We ran DD-r2SCAN on a Mg-for-Si substitution adjacent to a F-for-O substitution in alpha-quartz SiO2 (net spin moment: 0 μB for charge +1, 1 μB for charge 0) (remark: it has rearranged away from the named sites) and found that its configuration coordinate displacement ΔQ for the +1/0 transition is 13.51 amu^½ Å and its largest atomic displacement between the +1 and 0 charge states is 1.62 angstrom.

We ran HISS on Ni on Zr's site in monoclinic ZrO2 [P21/c] (net spin 2 μB at charge +2 and 1 μB at charge +1, in a metastable form at charge +2) (remark: the same atoms are lower as another defect) and found that its configuration coordinate displacement ΔQ for the +2/+1 transition is 2.77 amu^½ Å and its largest atomic displacement between the +2 and +1 charge states is 0.18 angstrom.

When a Zn-for-Hf substitution in HfSiO4 [#141] (net spin moment: 1 μB for charge +1, 0 μB for charge 0) is calculated with DD-r2SCAN (remark: the same atoms are lower as another defect), the configuration coordinate displacement ΔQ for the +1/0 transition is 3.42 amu^½ Å and the largest atomic displacement between the +1 and 0 charge states is 0.24 angstrom.